Calculated properties

crystal  space group  functional  result
monoclinic Cs6H5I  C2/m, no. 12  r2SCAN + SOC  hole-band spin splitting 0.00 meV; valence-band spin-splitting constant 0.00 eV Å; conduction-band spin splitting Δc 0.00 meV; conduction-band spin-splitting coefficient α 0.00 eV Å
Zn(N3)2  C2  GW (G0W0@r2SCAN)  computed VBM–CBM gap 6.7 eV
CaAgIn6  P4/mmm  r²SCAN  bare Drude plasma energy 5.11 eV; minimum unscreened plasma energy over polarizations 4.70 eV; lowest-energy plasmon 10.95 eV; plasmonic FOM (−Re ε/Im ε) at 633 nm 0.42; αs (opaque sample) 29 %; daylight transmittance of a 10 nm film 14 %
elpasolite Cs2LiCeCl6  -  r2SCAN+U  chlorine 3p band centre (filled states only, valence band top at zero) -3.03 eV
tetragonal RbCaFe4As4  P4/mmm, no. 123  r²SCAN  shear modulus of elasticity 23.8 GPa; Young's modulus 61.0 GPa; Poisson coefficient 0.28; ρ 5.23 g/cm³; K 46.2 GPa; universal anisotropy index A^U 0.55
tetragonal Li2SrGeSe4  I-42m, no. 121  r²SCAN  number of 4s electrons per germanium atom in filled states 1.3; germanium 4s band centre (filled states only, valence band top at zero) -9.37 eV; number of 4p electrons per germanium atom in filled states 2.3; number of 4p electrons per selenium atom in filled states 4.9; selenium 4p band centre (filled states only, valence band top at zero) -1.94 eV
hexagonal BaGa2O4  P63, no. 173  r2SCAN shifted to the HSE06 gap  direct absorption onset at α = 1 μm⁻¹ 4.93 eV; computed energy difference ΔE (absorption onset minus band gap) 0.09 eV; direct absorption onset at α = 10 μm⁻¹ 5.65 eV; direct-transition absorption coefficient α(589 nm) 0.00 per μm; ideal PCE at 0.5 μm absorber thickness (direct transitions only) 0.0 %
rhombohedral IrPt2Cu  R-3m, no. 166  r²SCAN  N(EF) 0.99 per eV per atom
cubic CoAl2S4  Fd-3m, no. 227  r²SCAN  average atomic basin volume of cobalt from Bader analysis 13.2 Å³; average atomic basin volume of aluminum from Bader analysis 4.6 Å³; average atomic basin volume of sulfur from Bader analysis 25.4 Å³
tetragonal Ba2PtAu3Ga4  P-4m2, no. 115  r²SCAN  N(EF) with SOC 0.52 per eV per atom
cubic Na6O(PO4)I  F-43m, no. 216  r²SCAN  volume 16 Å³ per atom
MnSn2TeO8  Cmmm  r2SCAN+U  shear modulus of elasticity 87.0 GPa; Young's modulus 226 GPa; Poisson coefficient 0.30; ρ 6.36 g/cm³; K 184 GPa; universal anisotropy index A^U 1.4
tetragonal CaIn2Sb  P4/mmm, no. 123  r2SCAN+rVV10  average partial charge on calcium by Bader partitioning 1.35 e; average partial charge on indium by Bader partitioning -0.14 e; average partial charge on antimony by Bader partitioning -1.06 e
hexagonal MnRu5  P-62m, no. 189  r²SCAN  N(EF) 0.69 per eV per atom
orthorhombic Bi2SeS2  Immm, no. 71  r2SCAN shifted to the HSE06 gap + SOC  a-axis refractive index at 589 nm 5.48; refractive index at 589 nm for light polarized along b 4.02; nc(589 nm) 5.10
tetragonal Co5B2P  I4/mcm, no. 140  r²SCAN  electric field gradient (EFG) Vzz at boron nuclei 0.23 ×10²¹ V/m²; EFG asymmetry (B) 0.28; magnitude of CQ(B) 0.226 MHz; position of the highest-frequency peak in the boron NQR spectrum 0.114 MHz; electric field gradient (EFG) Vzz at phosphorus nuclei 2.99 ×10²¹ V/m²; EFG asymmetry (P) 0.00
cubic NiRhB  F-43m, no. 216  r²SCAN  bare Drude plasma energy 7.17 eV; lowest-energy plasmon 8.92 eV; plasmonic FOM (−Re ε/Im ε) at 633 nm 0.62; αs (opaque sample) 35 %; daylight transmittance of a 10 nm film 29 %; mean imaginary dielectric constant ε₂ due to interband transitions at wavelengths of 800 to 2500 nm 22
MoCr3  Fm-3m  r²SCAN  interband part of Im ε(ω) at a photon energy of 3 eV 34; interband part of Im ε(ω) at a photon energy of 5 eV 13
rhombohedral WO3  R-3c, no. 167  r²SCAN  W–O nearest-neighbor distance 1.90 angstrom
orthorhombic CaMgGa4  Immm, no. 71  r²SCAN  interband part of Im ε(ω) at a photon energy of 0.5 eV 20; interband part of Im ε(ω) at a photon energy of 0.75 eV 13; interband part of Im ε(ω) at a photon energy of 1 eV 26; interband part of Im ε(ω) at a photon energy of 1.25 eV 28; interband part of Im ε(ω) at a photon energy of 1.5 eV 32; interband part of Im ε(ω) at a photon energy of 2 eV 46
rhombohedral Zn6P5  R-3c, no. 167  r²SCAN  N_3d(EF) of Zn in states/(eV·Zn atom) 0.033; N_3p(EF) of P in states/(eV·P atom) 0.74
monoclinic Sr2MgIn2  C2/m, no. 12  r²SCAN  E_f -0.5 eV atom⁻¹
L10 FePt  -  r²SCAN  N_3d(EF) of Fe in states/(eV·Fe atom) 0.81; N_5d(EF) of Pt in states/(eV·Pt atom) 0.23
monoclinic Li3Mn2US6  C2/m, no. 12  r²SCAN  electric field gradient (EFG) Vzz at manganese nuclei 0.60 ×10²¹ V/m²; EFG asymmetry (Mn) 0.11; magnitude of CQ(Mn) 4.75 MHz; position of the highest-frequency peak in the manganese NQR spectrum 1.42 MHz